First-principles data

Calculations on a free-standing (001) film of 4 cation layers cut from polar orthorhombic (Pca21) HfO2 (polar axis c, with 2 H2O taken up on each face and 1 × (H⁺ taken off on the positive face and H⁺ added on the negative face) per 26 Å² cell) with PBEsol on r²SCAN+rVV10 geometries (remark: not checked against measurements; sensitive to the arrangement of H) yield a vacuum level (VL) offset of the +P face with respect to the −P face of 0.52 eV.
Calculations on a polar o-phase (Pca21) Hf₀.₅Zr₀.₅O₂ (001) film with 6 layers of metal ions and vacuum on both sides (polar axis c, Hf and Zr in alternate planes, at +1.5% biaxial strain, with 1 × (OH⁻ added on the positive face and H⁺ added on the negative face) per 27 Å² cell) with HSE06 on r²SCAN+rVV10 geometries (remark: not checked against measurements; sensitive to the arrangement of H) yield a vacuum level (VL) offset of the +P face with respect to the −P face of 0.40 eV.
Calculations on a polar o-phase (Pca21) ZrO₂ (011) film with 8 layers of metal ions and vacuum on both sides (polar axis c, with 4 H2O taken up on each face and 1 × (H⁺ taken off on the positive face and H⁺ added on the negative face) per 38 Å² cell) with PBEsol on r²SCAN+rVV10 geometries (remark: not checked against measurements; some molecules are loosely bound and turn easily; sensitive to the arrangement of H) yield a vacuum level (VL) offset of the +P face with respect to the −P face of 0.86 eV.